DFT results

Crystal, Case, Theory, Remark, Initial-state In 1s binding-energy shift (relative to its element's mean in the defect-free film) [eV], Initial-state In 1s binding-energy shift (relative to the same atom without the defect) [eV]
amorphous InGaZnO4 of low density (5.24 g/cm³), "In atom (bonded to 5 O; 2.31 Å from the defect) at an O vacancy holding one H (charge -1; as H on metal; the missing O was bonded to 1 In, 1 Ga and 1 Zn; nearest metals Ga at 1.8 Å, Zn at 2.1 Å, In at 2.3 Å, Zn at 2.9 Å and Zn at 3.2 Å)", r2SCAN meta-GGA, "not checked against measurements; a learned potential made the glass; it may ionize in a larger cell; metals trap two of the electrons, and in HSE06 such forms are almost never as stable as charge +1; without the cell's charged background, about 0.2 eV higher per unit of positive charge; with the core hole its sign may differ", -0.21, -0.07